1. bare Ge(100), with buckled dimers (p(2×2)) versus amorphous SiO2 with 4.1 OH per nm², initial uptake of B2H6 with no inhibitor, precursor at 10 Pa: transition-state theory on optB88-vdW//r2SCAN+rVV10 (no better than guessing on published processes) (remark: r2SCAN+rVV10 missed its lab check on sticking probabilities; first steps on ideal surfaces, not a film's selectivity; one patch of a glass that a learned potential made; the limits are for a further step that takes 1 s or no time; the slab has a lower form; this approach missed its lab check on selectivity) log10(uptake rate on bare Ge / uptake rate on SiO2) at 400 °C (lower bound) -1.5, log10(uptake rate on bare Ge / uptake rate on SiO2) at 500 °C (lower bound) -2.9, log10(uptake rate on bare Ge / uptake rate on SiO2) at 600 °C (lower bound) -4.0, upper limit of the log10 uptake rate ratio, bare Ge vs. SiO2, at 400 °C 2.5, upper limit of the log10 uptake rate ratio, bare Ge vs. SiO2, at 500 °C 2.3, upper limit of the log10 uptake rate ratio, bare Ge vs. SiO2, at 600 °C 2.2